CsKO4Sb2 [C2, monoclinic] | r²SCAN | cell volume per atom: 22.7 Å^3/atom
Ga2Mg6N [Fm-3m, cubic] | HSE | electronic density of states near the Fermi level (within about 0.4 eV): 0.348 states/eV per atom | ω_max(Γ) of the simulation cell: 486.9 1/cm
cubic Hf3N4 [I-43d] | r²SCAN | formation energy per atom: -1.79 eV per atom
CuKNa2O2 [I4/mmm, tetragonal] | AM05 | cell volume per atom: 16.6 Å^3/atom
Cd2HgMg2SeTe4 [Cm, monoclinic], (010) in-plane biaxial strain of -3%, no out-of-plane cell relaxation | mBJ | calculated bandgap: 1.71 eV
As6Ga4In3P [Cm, monoclinic] | PET-OMat-S (machine-learned potential) | cell volume per atom: 25.8 Å^3/atom
1T-HfSe2 | rVV10 | ω_max(Γ) of the simulation cell: 206.4 1/cm
GeO [P213] | vdW-DF3-opt2 | cell volume per atom: 14.5 Å^3/atom